DFT results

GeNaSb(10$\bar{1}$0) (P6$_3$mc), 10.4 Å film
functional: MS-PBEl
remark: doubtful: it includes the strain energy of another functional's geometry
surface energy: 0.7 J/m2

ordered Mg$_{0.5}$Zn$_{0.5}$Ag (Fm$\bar{3}$m), Cd substitutional on Mg (Cd$_{Mg}$), 1 in 8
functional: MGGAC
average DOS within approximately ±0.4 eV of the Fermi level: 0.268 states/eV per atom

O$_5$Sc$_4$(001) (I4/m), 8.6 Å film
functional: r2SCAN
WF: 1.6 eV

BaPZn(010) (C2/m), 12.5 Å film
functional: r2SCAN
ionization potential: 2.7 eV